* hydroxylated α-cristobalite SiO2(101) (single silanols, 4.9 OH/nm²), O atom (in a molecule with no bond to the surface; bonded to C and Si; accepting an H bond from O; one of 3 alike) of intact adsorbed SiMe(OMe)3, coverage 0.61 per nm²: r2SCAN on r2SCAN+rVV10 geometries Bader charge of O (ground state) -1.39 e, Bader charge of O (with the core hole, counting its charge) -0.79 e, adsorbate's gain of Bader electrons with the core hole (which overstates the charge transfer) 0.08, range of the initial-state O 1s shifts over the like atoms (highest less lowest) 0.22 eV